{"formula": "rock-salt calcium telluride(1 1 0)", "sg": "Fm3̄m", "case": "6.7 Å film", "xc": "PET-MAD-S 1.6 (machine-learned potential)", "γ_surf [J/m^2]": 0.8}
{"formula": "Cd₄Hg₂SSe₅", "sg": "Cm", "case": "neutral sulfur interstitial, 36-atom cell", "xc": "DFT-HSE06", "computed maximum gap around the Fermi energy [eV]": 1.111, "computed E_gap (HOMO-LUMO) [eV]": 1.111}
{"formula": "TiAuCu₂(1 1 0)", "sg": "P4/mmm", "case": "4.5 Å film", "xc": "PET-OMat-S (machine-learned potential)", "γ_surf [J/m^2]": 1.3}
{"formula": "SbGaSe₂Te", "sg": "R3m", "case": "sheet, 1 layer", "xc": "DFT-PBE", "remark": "doubtful: it includes the strain energy of another functional's geometry", "formation energy from the elements [eV atom⁻¹]": -0.3}
{"formula": "SnGeS₂Se₂", "case": "gallium atom occupying a germanium lattice site in a sheet, 25% Ga", "xc": "MS2", "remark": "doubtful", "work function Φ [eV]": 6.4}
{"formula": "Rb₂ClF", "sg": "P4/mmm", "xc": "HSEsol", "computed bandgap [eV]": 6.6}
{"formula": "AuZn", "sg": "P63/mmc", "case": "(10-10) surface, 10.5 Å film", "xc": "PBEsol+D3(BJ)", "remark": "doubtful: it includes the strain energy of another functional's geometry", "γ_surf [J/m^2]": 1.1}
{"formula": "Mg₂CdHg₃Te₆", "sg": "C2", "xc": "PET-MAD-S 1.6+D3(BJ) (machine-learned potential)", "K_0 [GPa]": 40}